Calculated properties

Q: What does GGA-PBEsol give for Cd2ClP [No. 160] (+1.6% equibiaxial strain in (0001))?
A: The energy relative to the unstrained cell is 4.026 meV/atom and the mean in-plane stress, positive in tension is 1.607 GPa.

Task: estimate the PET-OMat-S (machine-learned potential) result for Zn4S2TeSe [P-4m2].
Answer: lowest optical phonon at the zone centre (negative if imaginary) 34.71 cm⁻¹

Q: What does GGA-PBEsol give for Si3Sn [No. 160] (remark: doubtful: the gap is so narrow that the bands may be crossed or inverted)?
A: The computed smallest direct gap is 0.336 eV.

Q: What does r²SCAN give for LuO7ScSi2 [No. 5] (+3.6% equibiaxial strain in (100))?
A: The volume is 12.5 Å³/atom.

Task: estimate the HSEsol result for a sheet of SSeZr (using the PtSSe cell parameters) (remark: doubtful).
Answer: ionization energy 6.07 eV

Q: What does GGA-PBE give for a sheet of SnLaSbTe4 (remark: doubtful)?
A: The ionization energy is 6.06 eV.

Task: estimate the GGA-PBEsol result for Pb2Si2Sr [No. 164] (using the SrAl2Si2 cell parameters) (remark: doubtful).
Answer: Drude plasma energy (in the basal plane) 3.929 eV, Drude plasma energy (along c) 6.396 eV and resistivity times mean free path, ρλ (along c) 9.364 10⁻¹⁶ Ω m²

Q: What does vdW-DF-C09 give for Pt4S3Se3Te2 [No. 6] (+4.5% uniaxial strain parallel to [100])?
A: The density of states within about 0.4 eV of the Fermi level is 0.256 states/eV per atom, the energy relative to the unstrained cell is 3.767 meV/atom and the uniaxial stress, positive in tension is 1.270 GPa.